Simulation summary

formula, case, functional, remark, result
Cl-covered Ge(110), "reaction Ge2H6(g) + Cl* → GeH3* + GeH3Cl(g) (exchange with a surface group; the two bonds swap partners) at a surface Ge atom, 1.36 nm² cell", rev-vdW-DF2//r2SCAN+rVV10, not checked against measurements; a higher saddle may lie on the way; includes the strain of a crowded layer; other bonds change too; the products lie above the transition state; the saddle covers only a later part of the step, "barrier height referenced to the adsorbed state -0.08 eV; transition-state energy relative to the separated reactants -0.43 eV; overall reaction barrier, maximum energy rise from any state to a subsequent state, including product desorption 0.22 eV"
low-cristobalite SiO2(101) carrying 4.9 single (Q³) SiOH groups per 100 Å², "reaction O-H* + GeCl4 + NH3 → O-GeCl3* + NH3·HCl (first ligand exchange), computational cell spanning 1.63 nm^2", RPBE//r2SCAN+rVV10, r2SCAN+rVV10 missed its lab check on barriers, E_act (adsorbed reactants → TS) 0.39 eV; transition-state energy relative to the separated reactants 0.24 eV; reverse barrier from the adsorbed products 0.46 eV
H-terminated Si(110) (one H per surface Si atom), "etch step (*Si)(*SiH)2Si• + HBr(g) → (*Si)(*SiH)2SiBr + H(g) (the dangling bond taking Br from HBr), lateral cell size: 1.25 nm²", HSE06-D3(BJ)//r2SCAN+rVV10 with a CCSD(T) cluster correction, this method missed its lab check on barriers; a lower path may exist; no saddle was found; semilocal DFT tends to lower or remove radicals' barriers, E_act (adsorbed reactants → TS) 0.36 eV
bare TiN(100) facet, "reaction CoCp2 → Co(C5H5)* + C5H5* (dissociative adsorption), 1.16 nm² simulation cell", rev-vdW-DF2//r2SCAN+rVV10, r2SCAN+rVV10 missed its lab check on barriers; its electronic state is in doubt, "barrier height referenced to the adsorbed state 0.86 eV; transition-state energy relative to the separated reactants 0.07 eV; E_a,rev 1.90 eV; ΔE‡_overall, largest rise from any state to a subsequent one 0.86 eV"
surface-fluorinated bixbyite In2O3(111) (F coverage: 3.4 atoms/nm²), "ligand transfer F* + SiCl4 → Cl* + SiFCl3, which hands Cl to a top In atom (originally bonded to 3 O and 3 F), in-plane supercell area: 1.78 nm2", r2SCAN+rVV10, this method missed its lab check on barriers; the reagent may bind far more strongly at the surface's O, "E(TS) − E(adsorbed state) 0.76 eV; overall activation energy with desorption included, taken as the largest climb from any state to a later one 0.76 eV"
"GaN(10-10), with one NH2 on each top Ga and one H on each top N", "etch step *Ga + *NH2 + HF(g) + HF(g) → *Ga-F + HF(g) + NH3(g) (HF turning NH2 into NH3, with a second HF as the proton's relay), 0.99 nm² cell", r2SCAN+rVV10, not checked against measurements; a higher saddle may lie on the way; the saddle covers only a later part of the step; the saddle covers only part of the step, "activation energy barrier with the start of the path taken as zero 0.90 eV; transition-state energy relative to the separated reactants -1.34 eV; reverse barrier from the adsorbed products 0.57 eV; effective barrier (largest energy rise from an earlier to a later state along the pathway, including desorption) 1.31 eV"
RuAl(110) with 1.0 bromine atoms per square nanometre on the terrace, "etch step *RuBr + *Br → RuBr2(g) (the Ru is an adatom, and takes Br from the terrace), in-plane supercell area: 1.00 nm2", RPBE//r2SCAN+rVV10, not checked against measurements; a higher saddle may lie on the way; its electronic state is in doubt; r2SCAN+rVV10's magnetism here may be an artefact, barrier height 0.66 eV; reverse barrier from the adsorbed products 0.36 eV
clean (0001) face of α-phase Al2O3, "etch step PF3(g) → F (on 1 Al) + PF2 (on 1 Al and 1 O), with the surface's Al-O parted (PF3 breaking its P-F bond), lateral cell size: 1.37 nm²", r2SCAN+rVV10, not checked against measurements, "E_act (adsorbed reactants → TS) 0.30 eV; transition-state energy relative to the separated reactants -0.53 eV; E_a,rev 1.54 eV"